r²SCAN on r²SCAN+rVV10 geometries predicts that a C atom (bonded to 2 C and N) of intact adsorbed aniline on HfO2(-111) (monoclinic, hydroxylated, 2.3 terminal OH + 2.3 bridging OH + 2.3 H2O per nm²) (coverage 0.76 × 10¹⁴ cm⁻²) has a Bader atomic charge q(C) in the electronic ground state of 0.28 e, a q_Bader(C) with the core hole (hole charge included) of -0.87 e and an adsorbate's uptake of Bader electrons in response to core ionisation (overstates the charge transfer) of 0.11. PBEsol gives the band of the scissor of CH2 bonded to C and O (2 modes per cell) at the reacting site after the step O-HfCl3* + glycol → O-HfCl2(OCH2CH2OH)* + HCl (earlier: HfCl4 binds at O-H and loses Cl as HCl) on α-cristobalite SiO2(101) with 4.9 single silanols per nm² (1.6 nm² cell) (remark: not checked against measurements; another conformer than in r2SCAN+rVV10; the product may have lower forms) an infrared band strength per cell for out-of-plane polarisation of 9.0 km/mol.